r²SCAN+U run on triclinic InVO(PO4) (P-1, triclinic) finished: energy offset ΔE to the next same-spin valence band = 0.00 eV